InGaZnO₄ (amorphous), In atom (neighbours O at 2.04, 2.18, 2.18 and 2.22 Å; nearest metal Zn at 2.83 Å; 2.55 Å from the defect) at an O vacancy holding one H (charge 0; as H on metal; the missing O was bonded to 1 In and 3 Zn; nearest metals Zn at 1.7 Å, Zn at 1.9 Å, Zn at 2.6 Å, In at 2.7 Å and Ga at 3.2 Å)
functional: HSE06 on r²SCAN geometries
remark: a learned potential made the glass; this form is never the stable one in HSE06
atomic s spin population ρs in the PAW sphere: 0.056 electrons
l = 1 projected spin population in the atom's PAW augmentation sphere: 0.051 electrons
d-orbital spin population in the atom's PAW sphere: 0.020 electrons

amorphous Ga-Zn-O with Ga:Zn = 5:1, Ga atom (neighbours O at 1.84, 1.86, 1.88 and 1.88 Å; nearest metal Ga at 3.08 Å; 4.24 Å from the defect) at an O vacancy (charge +1; the missing O was bonded to 3 Ga and 1 Zn; nearest metals Ga at 1.7 Å, Ga at 2.1 Å, Ga at 2.1 Å, Zn at 2.7 Å and Ga at 3.5 Å)
functional: HSE06 on r²SCAN geometries
remark: a learned potential made the glass; this form is never the stable one in HSE06
atomic s spin population ρs in the PAW sphere: 0.003 electrons
l = 1 projected spin population in the atom's PAW augmentation sphere: 0.003 electrons
d-orbital spin population in the atom's PAW sphere: 0.001 electrons

a-In–Ga–Zn–O with cation ratio In:Ga:Zn = 1:3:2, Ga atom (neighbours O at 1.83, 1.83 and 1.88 Å; H at 1.56 Å; nearest metal Zn at 2.88 Å; 1.56 Å from the defect) at an O vacancy holding one H (charge 0; as H on metal; the missing O was bonded to 2 Ga and 1 Zn; nearest metals Ga at 1.7 Å, Zn at 1.9 Å, Ga at 1.9 Å, Ga at 2.9 Å and Zn at 3.5 Å)
functional: HSE06 on r²SCAN geometries
remark: a learned potential made the glass; this form is never the stable one in HSE06
atomic s spin population ρs in the PAW sphere: 0.025 electrons
l = 1 projected spin population in the atom's PAW augmentation sphere: 0.028 electrons
d-orbital spin population in the atom's PAW sphere: 0.006 electrons